Calculated properties

With Meep, on r²SCAN, we obtain for W₅Al₃ (space group P4/mmm) a polarization extinction ratio (PER) of the wire grid at 248 nm of 33.6 dB and a TM transmittance of the wire-grid polarizer at 248 nm of 48 %.
With Meep, on r²SCAN+U with the gap of HSE06, we obtain for NiRh2O4 (space group Imma) a polarization extinction ratio (PER) of the wire grid at 248 nm of 21.9 dB and a TM transmittance of the wire-grid polarizer at 248 nm of 50 %.
With Meep, on r²SCAN, we obtain for BaOsIrB₂ (space group Cccm) a polarization extinction ratio (PER) of the wire grid at 248 nm of 41.0 dB and a TM transmittance of the wire-grid polarizer at 248 nm of 43 %.
With Meep, on r²SCAN with the gap of HSE06, we obtain for LiAlSiTe₄ (space group I-4) a polarization extinction ratio (PER) of the wire grid at 248 nm of 43.9 dB and a TM transmittance of the wire-grid polarizer at 248 nm of 39 %.
With Meep, on r²SCAN, we obtain for Ba₂Ta₆Nb₉O₃₂ (space group R-3) (gap: HSE06, wavelength: 248, period: 100, width: 30, height: 150) a polarization extinction ratio (PER) of the wire grid at 248 nm of 38.8 dB and a TM transmittance of the wire-grid polarizer at 248 nm of 41 %.
Calculations on Ta₃N (space group R-3c) with Meep, on r²SCAN yield a polarization extinction ratio (PER) of the wire grid at 248 nm of 30.9 dB and a TM transmittance of the wire-grid polarizer at 248 nm of 47 %.
Calculations on Na₄In₃AlTe₈ (space group P-4) with Meep, on r²SCAN+rVV10 with the gap of HSE06 yield a polarization extinction ratio (PER) of the wire grid at 248 nm of 54.2 dB and a TM transmittance of the wire-grid polarizer at 248 nm of 41 %.
Calculations on CuPdO2 (space group Pmmm) with Meep, on r²SCAN yield a polarization extinction ratio (PER) of the wire grid at 248 nm of 20.9 dB and a TM transmittance of the wire-grid polarizer at 248 nm of 51 %.